| Compound | Symmetry | Functional | Result |
|---|---|---|---|
| triclinic GeSb2Se5 | P-1, no. 2 | r²SCAN+rVV10 | net magnetization 0.00 μB/atom |
| tetragonal ordered Hg0.5Cd0.5S | P-4m2, no. 115 | HSE06 hybrid DFT | calculated smallest valence-to-conduction band separation at the same k-point 1.23 eV; bandgap calculated with spin–orbit coupling (SOC) 1.22 eV |
| monoclinic Bi2Sb2Se5Te | P21/m, no. 11 | HSE06 hybrid DFT | calculated energy gap 1.05 eV |
| hexagonal FeN2W(10-10) surface | P63/mmc, no. 194 | r2SCAN meta-GGA | surface energy σ 2.60 J m-2 |